Calculations on CaTiO3 perovskite with 2 Bi on Ca sites and 1 calcium vacancy per 8 f.u. (unstressed, most stable arrangement identified, Pm space group, pseudo-cubic notation with a ≤ b ≤ c) with r2SCAN+rVV10 (remark: not checked against measurements; the perovskite cell's tilts and polarity may come from its cation order) yield a mean bond angle at the anions that join octahedra of 154.3 degrees and a largest deviation of a cell angle from 90° of 1.0 degrees.